Compound	Symmetry	Case	Method	Remark	Result
amorphous phase of In-Ga-Zn-O with 1:1:2 cation stoichiometry	-	Zn atom (bonded to 4 O; 3.38 Å from the defect) at an O vacancy holding one H (charge -1; as H on metal; the missing O was bonded to 1 In, 1 Ga and 2 Zn; nearest metals Zn at 2.0 Å, Ga at 2.0 Å, In at 2.1 Å, Zn at 2.3 Å and Zn at 3.4 Å)	LAK on r2SCAN geometries	such values missed their lab check; a learned potential made the glass; it may ionize in a larger cell; metals trap two of the electrons, and in HSE06 such forms are almost never as stable as charge +1	⁶⁷Zn C_Q 25.6 MHz
gallium monophosphide	-	point defect F$_\text{i}$, charge state -1, free-carrier scattering neglected, defect concentration 1 × 10²⁰ cm⁻³	PBEsol (partly with r2SCAN force constants) + T-matrix and Boltzmann transport	the same calculation in r2SCAN missed its lab check on dopants that give free carriers; the defect's scattering is probably a little low	thermal conductivity (lattice part, 200 K) 69.5 W/m·K; thermal conductivity (lattice part, 400 K) 36.4 W/m·K; thermal conductivity (lattice part, 600 K) 24.9 W/m·K
amorphous Al2O3 with 7.2 OH per nm²	-	reaction O-H* + MoCp2H2 → O-MoH2(C5H5)* + CpH (MoCp2H2 = bis(cyclopentadienyl)dihydridomolybdenum) at a full inhibitor layer of acetic acid (bound by AcOH + OH* → C2H3O2* + H2O; 5.4 per nm²), less one molecule per cell,, 1.11 nm² cell, gas at 10 Pa	transition-state theory on ωB97M-V//r2SCAN+rVV10	not checked against measurements; a higher saddle may lie on the way; an unconfirmed saddle; one patch of a glass that a learned potential made; the reference layer relaxed to a lower form; the slab has a lower form; with estimated vibrations	log10[k(250 °C)/s⁻¹] for the adsorbed precursor state reacting -27.3
formation of Si(CH$_{3}$)$_{3}$* and N(CH$_{3}$)$_{2}$* from Si(CH$_{3}$)$_{3}$(N(CH$_{3}$)$_{2}$)* on the (110)-oriented W surface	-	-	optB88-vdW//rev-vdW-DF2	the same calculation in rev-vdW-DF2 missed its lab check; only an estimate, as no saddle converged	energy barrier for the surface reaction from the adsorbed initial state 0.83 eV; E$_{a}$,app (from the gas-phase reactant) -0.34 eV
scission of a ring bond in cyclo[C(CHC)CCCHCH]*, yielding CCHCHC(C)CHC*, on Ir(111)	-	-	rev-vdW-DF2	the saddle has no imaginary mode on a rigid slab; DFT didn't follow the whole path	breaking C–C bond length in the transition state 1.81 Å; q$_{ads}$(TS), net Bader charge -0.78 e; ΔE$_{ZPE}$‡ for the forward reaction -0.07 eV
Mo	Im-3m	free-standing 1.18 nm thick (111) film, 13 atomic layers, 300 K, current along [10-1]	PBEsol + non-self-consistent spin-orbit coupling on rescaled r2SCAN geometries	not checked against measurements	ballistic electrical conductance per unit transverse length 7.72 G₀/nm; Sharvin conductance per unit cross section G$_{Sh}$/A 0.509 ×10¹⁵ S/m²; (G$_{bal}$/A)/(G$_{bal}$/A)_bulk 0.417; conductivity ratio σ/σ$_{bulk}$ assuming equal, constant relaxation times 0.141
cobalt disilicide	Fm-3m	fluorite phase, relaxed tensile test along [111], constant confining pressure of 4 GPa, σ and ε referenced to the hydrostatically compressed crystal	r2SCAN	-	ε$_{trans}$ (⊥ load, ⊥ [1-10]) at ε$_{axial}$ = +1% -0.3 %; ε$_{trans}$ (⊥ load, ⊥ [1-10]) at ε$_{axial}$ = +2.5% -0.7 %; ε$_{trans}$ (⊥ load, ⊥ [1-10]) at ε$_{axial}$ = +5% -1.5 %; ε$_{trans}$ (⊥ load, ⊥ [1-10]) at ε$_{axial}$ = +7.5% -2.3 %; ε$_{trans}$ (⊥ load, ⊥ [1-10]) at ε$_{axial}$ = +8.8% -2.7 %
the gas-phase dissociative ionization e⁻ + CF3OCHF2 → CF3OCF2 + H⁺ + 2 e⁻	-	parent molecule: difluoromethyl trifluoromethyl ether	PBE0-D3(BJ)//ωB97X-D3(BJ)	-	0 K thermochemical threshold energy 17.88 eV